1. α-quartz SiO2 in P3221, B on Si's site next to a vacancy of O, net spin 0 μB at charge +1 and 1 μB at charge 0, in a metastable form at charge 0: DD-r2SCAN (remark: one vibration describes it poorly; such values missed their lab check) dimensionless Huang–Rhys coupling constant S for the defect relaxing in charge state +1 from its charge 0 geometry 87, accepting-mode phonon energy ħΩ for charge state +1, along the +1/0 configuration coordinate 34 meV, accepting-mode phonon energy ħΩ for charge state 0, along the +1/0 configuration coordinate 17 meV, emission linewidth at 0 K for hole capture by the 0 charge state 0.54 eV